When the Feᵢ-Hᵢ associate in diamond cubic Si (space group Fd3̄m) (overall spin moment 2 μB when the defect charge is +1, 3 μB when it is 0, metastable arrangement when it is +1) is calculated with HISS + one-dimensional multiphonon theory with HSE06 coupling (remark: such values missed their lab check badly, and real capture can be far faster), the direct multiphonon capture cross-section at 300 K (hole capture at charge 0) is 8.1e-17 cm².
We ran RPBE//rev-vdW-DF2 on the Cl ligand transfer (C5H5)TiCl3(a) + AlI₂(a) → (C5H5)TiCl2(a) + AlClI₂(a) on the (110) face of Al₃Ti terminated by aluminum (remark: this method puts whole depositions too far uphill) and found that its reaction energy (each species adsorbed separately) is -0.45 eV.
We ran CCSD(T)//ωB97X-D3(BJ) on the gas-phase protolysis MoF6 + HCOOH → Mo(HCOO)F5 + HF (remark: the same calculation in ωB97M-V missed its lab check on transition metals' reaction enthalpies) and found that its reaction enthalpy at 298 K is 27.9 kJ/mol.
When an In atom (bonded to 5 O at 2.08 to 2.26 Å) in amorphous In-Ga-Zn oxide (In:Ga:Zn = 5:1:6) (defect-free, quenched sample 2) is calculated with r2SCAN (remark: such values missed their lab check, which had only other elements; a learned potential made the glass), the quadrupole coupling C_Q of ¹¹⁵In is 222 MHz and the field-gradient asymmetry η is 0.52.